First-principles data

Task: estimate the HSE06-D3(BJ)//r2SCAN+rVV10 result for the etch step (*Si)SiF3 + HF(g) → *SiH + SiF4(g) (HF breaking the last Si-Si back bond; once the site has reacted with 2 HF) on (110)-oriented silicon in which every top surface atom carries one H atom (1.25 nm² surface cell) (remark: its k-points omit Γ, so the gap may be too wide).
Answer: computed thin-slab energy gap before the reaction step, taking surface states into account 2.50 eV, E_HOMO (slab, before reaction, vs. vacuum) -5.80 eV, slab LUMO energy vs. vacuum before the reaction step -3.30 eV and computed thin-slab band gap including surface states at the transition state 2.39 eV

Task: estimate the HSE06-D3(BJ)//r2SCAN+rVV10 result for the etch step (*C)3Si(OH) + HCl(g) → (*C)3SiCl + H2O(g) (HCl replacing OH) on 4H-SiC(0001) surface with each topmost Si atom capped by one OH (0.98 nm² surface cell) (remark: on the hexagonally stacked one of this polytype's two terraces; the saddle may be that of another motion).
Answer: computed thin-slab band gap including surface states at the transition state 3.00 eV

Q: What does HSE06-D3(BJ)//r2SCAN+rVV10 give for the etch step CH3Cl(g) → CH3 (on 1 Al and 1 N) + Cl (on 1 Al) (CH3Cl breaking its C-Cl bond) on bare (101̄0) surface of AlN (0.93 nm² surface cell)?
A: The computed thin-slab energy gap before the reaction step, taking surface states into account is 3.89 eV, the E_HOMO (slab, before reaction, vs. vacuum) is -6.34 eV, the slab LUMO energy vs. vacuum before the reaction step is -2.45 eV, the computed thin-slab band gap including surface states at the transition state is 3.54 eV and the computed HOMO–LUMO gap of the thin slab with the reaction products adsorbed, including surface states is 3.53 eV.

Task: estimate the HSE06-D3(BJ)//r2SCAN+rVV10 result for the etch step (*O)3Hf(OH) + HCl(g) → (*O)3HfCl + H2O(g) (HCl replacing OH; Hf in place of the reacting Si atom) on SiO₂(101) surface in the α-cristobalite phase with a silanol number of 4.9 OH/nm² (single silanols) (1.63 nm² surface cell) (remark: the saddle covers only a later part of the step).
Answer: computed thin-slab band gap including surface states at the transition state 7.27 eV

Task: estimate the r2SCAN+rVV10 result for a neutral Sn atom on Si's site in SiC (4H polytype, (112̄0) face, H-covered) (1.07 nm² supercell) (remark: its k-points omit Γ, so the gap may be too wide).
Answer: computed gap of the thin slab with its surface states (with Sn in the fifth atomic layer) 3.50 eV

Q: What does r2SCAN+rVV10 give for the etch step (*N)SiF3 + F2(g) → *NF + SiF4(g) (F2 breaking the last Si-N back bond; once the site has reacted with 2 HF) on amorphous Si₃N₄ with surface concentrations [F] = 4.3 nm⁻² and [NH] = 4.3 nm⁻² (at the silicon atom originally bound to fluorine at 1.57, 1.58 and 1.58 Å and to nitrogen at 1.67 Å, with the 1.67 Å bond being cleaved, 1.16 nm² slab model) (remark: one patch of a glass that a learned potential made; one site of one small amorphous model; the surface is metastable, as it has a lower form)?
A: The computed thin-slab energy gap before the reaction step, taking surface states into account is 4.21 eV.

Q: What does HSE06-D3(BJ)//r2SCAN+rVV10 give for the etch step SOCl2(g) → Cl (on 1 Ti) + SOCl (on 1 O and 1 Ti) (SOCl2 breaking its S-Cl bond) on bare anatase TiO2(101) (1.16 nm² cell)?
A: The computed thin-slab energy gap before the reaction step, taking surface states into account is 4.04 eV, the E_HOMO (slab, before reaction, vs. vacuum) is -8.58 eV, the slab LUMO energy vs. vacuum before the reaction step is -4.54 eV, the computed thin-slab band gap including surface states at the transition state is 3.40 eV and the computed HOMO–LUMO gap of the thin slab with the reaction products adsorbed, including surface states is 3.45 eV.

Q: What does r2SCAN+rVV10 give for the etch step NF3(g) → F (on 1 Mg) + NF2 (on 3 Mg and 1 O) (NF3 breaking its N-F bond) on bare (100) surface of MgO (1.41 nm² surface cell)?
A: The computed thin-slab energy gap before the reaction step, taking surface states into account is 4.07 eV, the computed thin-slab band gap including surface states at the transition state is 1.82 eV and the computed HOMO–LUMO gap of the thin slab with the reaction products adsorbed, including surface states is 3.01 eV.

Task: estimate the HSE06-D3(BJ)//r2SCAN+rVV10 result for the etch step (*Ge)3GeH + H2(g) → (*Ge)2GeH2 + *GeH (H2 breaking the Ge-Ge back bond) on (111)-oriented germanium in which every top surface atom carries one H atom (1.25 nm² surface cell) (remark: its k-points omit Γ, so the gap may be too wide).
Answer: computed thin-slab energy gap before the reaction step, taking surface states into account 1.82 eV, E_HOMO (slab, before reaction, vs. vacuum) -4.86 eV, slab LUMO energy vs. vacuum before the reaction step -3.04 eV, computed thin-slab band gap including surface states at the transition state 1.68 eV and computed HOMO–LUMO gap of the thin slab with the reaction products adsorbed, including surface states 1.83 eV

Q: What does HSE06-D3(BJ)//r2SCAN+rVV10 give for the etch step *GaBr2 + HBr(g) → *GaBr2-Br + H (on 1 Br) (HBr splitting its H-Br bond; once the site has reacted with 2 HBr) on bare amorphous InGaZnO4 (at a site with one Ga that starts bonded to O at 1.86, O at 1.96, O at 2.01, O at 2.03 and Br at 2.36 Å, 1.16 nm² cell) (remark: one patch of a glass that a learned potential made; the path only exchanges a proton, and ends with the molecule whole; the reference surface relaxed to a lower form; the site starts with other ligands than the equation's)?
A: The computed thin-slab band gap including surface states at the transition state is 2.83 eV.

Task: estimate the HSE06-D3(BJ)//r2SCAN+rVV10 result for the etch step (*NH)2(*O)Si(OH) + HCl(g) → (*NH)2(*O)SiCl + H2O(g) (HCl replacing OH) on a-Si₂N₂O slab carrying 1.7 NH₂, 3.4 OH and 3.4 NH per nm² of surface (fourfold-coordinated Si, initially 1.62/1.66 Å from its O neighbors and 1.70/1.73 Å from its N neighbors, 1.62 Å bond dissociates, 1.18 nm² simulation cell) (remark: one patch of a glass that a learned potential made; one site of one small amorphous model; the surface is metastable, as it has a lower form).
Answer: computed thin-slab energy gap before the reaction step, taking surface states into account 5.19 eV, E_HOMO (slab, before reaction, vs. vacuum) -6.25 eV, slab LUMO energy vs. vacuum before the reaction step -1.06 eV and computed thin-slab band gap including surface states at the transition state 4.96 eV

Q: What does HSE06-D3(BJ)//r2SCAN+rVV10 give for a neutral Pb atom on Si's site in hydrogen-terminated Si(001)-2×1 surface with an in-plane strain of −3.0% (2.22 nm² supercell) (remark: its k-points omit Γ, so the gap may be too wide)?
A: The computed gap of the thin slab with its surface states (with Pb in the fourth atomic layer (between the dimer rows)) is 1.52 eV, the highest occupied level of the slab (with Pb in the fourth atomic layer (between the dimer rows), relative to vacuum) is -5.09 eV, the lowest unoccupied level of the slab (with Pb in the fourth atomic layer (between the dimer rows), relative to vacuum) is -3.57 eV, the computed gap of the thin slab with its surface states (with Pb in the fourth atomic layer (under a dimer row)) is 1.52 eV, the highest occupied level of the slab (with Pb in the fourth atomic layer (under a dimer row), relative to vacuum) is -5.09 eV and the lowest unoccupied level of the slab (with Pb in the fourth atomic layer (under a dimer row), relative to vacuum) is -3.57 eV.

Q: What does HSE06-D3(BJ)//r2SCAN+rVV10 give for the etch step (*Ge)2(*SiH)GeH + OH(g) → (*Ge)2(*SiH)Ge• + H2O(g) (OH• taking H) on Si₀.₅Ge₀.₅(100)(2×1) with two H per dimer (one on each atom) (1.22 nm² surface cell) (remark: its k-points omit Γ, so the gap may be too wide; one random arrangement of the alloy)?
A: The computed thin-slab energy gap before the reaction step, taking surface states into account is 2.07 eV, the E_HOMO (slab, before reaction, vs. vacuum) is -5.27 eV and the slab LUMO energy vs. vacuum before the reaction step is -3.20 eV.